First-principles data

Ca2HfZrP4 [P2/m]; MACE-MPA-0 (machine-learned potential); shear modulus (VRH average) 56.39 GPa; E_Hill 136.4 GPa; ν (Hill average) 0.210; longitudinal sound speed in the polycrystalline material 5.744 km/s; transverse elastic wave velocity in the polycrystal 3.482 km/s; Debye temperature derived from elastic moduli 414.3 K
Fe6SnGe [P4/mmm]; PET-OMat-S (machine-learned potential); shear modulus (VRH average) 59.87 GPa; E_Hill 153.1 GPa; elastic stiffness coefficient c11 156.5 GPa; elastic stiffness coefficient c12 84.36 GPa; elastic stiffness coefficient c13 99.27 GPa; elastic stiffness coefficient c33 158.4 GPa
Ta2NbWO6 [R3]; PET-MAD-S 1.6 (machine-learned potential); shear modulus (VRH average) 99.07 GPa; E_Hill 260.9 GPa; elastic stiffness coefficient c11 318.2 GPa; elastic stiffness coefficient c12 172.2 GPa; elastic stiffness coefficient c13 185.4 GPa; elastic stiffness coefficient c33 446.5 GPa
LiGeP [P3m1]; PET-OMat-S+D3(BJ) (machine-learned potential); shear modulus (VRH average) 23.37 GPa; E_Hill 59.66 GPa; elastic stiffness coefficient c11 115.3 GPa; elastic stiffness coefficient c12 30.38 GPa; elastic stiffness coefficient c13 20.29 GPa; elastic stiffness coefficient c33 55.51 GPa
silver thiophosphate [P-43m]; PET-OMAD-S (machine-learned potential); shear modulus (VRH average) 18.61 GPa; E_Hill 50.92 GPa; elastic stiffness coefficient c11 81.42 GPa; elastic stiffness coefficient c12 55.55 GPa; elastic stiffness coefficient c44 23.76 GPa; ν (Hill average) 0.368
GaAl2BAs4 [R3m]; GGA-PBEsol; shear modulus (VRH average) 44.59 GPa; E_Hill 112.6 GPa; elastic stiffness coefficient c11 137.4 GPa; elastic stiffness coefficient c12 48.68 GPa; elastic stiffness coefficient c13 41.45 GPa
SrPtAl2 [R3m]; PET-OMat-S (machine-learned potential); shear modulus (VRH average) 30.97 GPa; E_Hill 79.47 GPa; elastic stiffness coefficient c11 147.1 GPa; elastic stiffness coefficient c12 50.86 GPa; elastic stiffness coefficient c13 27.36 GPa; elastic stiffness coefficient c33 78.56 GPa
Lu2InBiO6 [R3]; MACE-MPA-0+D3(BJ) (machine-learned potential); shear modulus (VRH average) 58.10 GPa; E_Hill 154.1 GPa; elastic stiffness coefficient c11 252.2 GPa; elastic stiffness coefficient c12 136.3 GPa; elastic stiffness coefficient c13 104.2 GPa; elastic stiffness coefficient c33 175.1 GPa
MgRh2PtB [P4/mmm]; SevenNet-l3i5 (machine-learned potential); shear modulus (VRH average) 45.05 GPa; E_Hill 125.2 GPa; elastic stiffness coefficient c11 302.6 GPa; elastic stiffness coefficient c12 121.4 GPa; elastic stiffness coefficient c13 116.3 GPa; elastic stiffness coefficient c33 387.7 GPa
Ga4AlAs2P3 [Imm2]; PET-OMat-S (machine-learned potential); shear modulus (VRH average) 44.27 GPa; E_Hill 109.6 GPa; ν (Hill average) 0.237; Vickers hardness predicted by an empirical model 6.685 GPa; longitudinal sound speed in the polycrystalline material 5.565 km/s; transverse elastic wave velocity in the polycrystal 3.265 km/s
Na3HF2 [P-3m1]; DFT-LDA; shear modulus (VRH average) 31.26 GPa; E_Hill 76.73 GPa; elastic stiffness coefficient c11 87.88 GPa; elastic stiffness coefficient c12 24.09 GPa; elastic stiffness coefficient c13 28.66 GPa
V2PdAgS4 [P-3m1]; PET-MAD-S 1.6 (machine-learned potential); shear modulus (VRH average) 41.76 GPa; E_Hill 110.1 GPa; elastic stiffness coefficient c11 163.2 GPa; elastic stiffness coefficient c12 47.48 GPa; elastic stiffness coefficient c13 50.25 GPa; elastic stiffness coefficient c33 326.9 GPa
Mg2Zn4S3Te3 [P3m1]; PET-OMAD-S (machine-learned potential); shear modulus (VRH average) 20.33 GPa; E_Hill 54.01 GPa; elastic stiffness coefficient c11 81.90 GPa; elastic stiffness coefficient c12 39.16 GPa; elastic stiffness coefficient c13 32.81 GPa; elastic stiffness coefficient c33 99.80 GPa
TiNiPt3 [Cm]; SevenNet-l3i5 (machine-learned potential); shear modulus (VRH average) 54.92 GPa; E_Hill 152.0 GPa; Γ-point frequency of the computational cell's topmost phonon branch 206.6 cm-1; mixing energy relative to TiNi4 and TiPt4 in the I4/m structure -16.05 meV atom⁻¹; ν (Hill average) 0.384; longitudinal sound speed in the polycrystalline material 4.315 km/s
Mg3NSb [Pm-3m]; r²SCAN; shear modulus (VRH average) 69.04 GPa; E_Hill 164.2 GPa; elastic stiffness coefficient c11 161.2 GPa; elastic stiffness coefficient c12 51.29 GPa; elastic stiffness coefficient c44 80.40 GPa
Ag3NbSe4 [P-43m]; PET-OMat-S (machine-learned potential); shear modulus (VRH average) 9.76 GPa; E_Hill 25.51 GPa; elastic stiffness coefficient c11 45.33 GPa; elastic stiffness coefficient c12 10.26 GPa; elastic stiffness coefficient c44 6.46 GPa; ν (Hill average) 0.306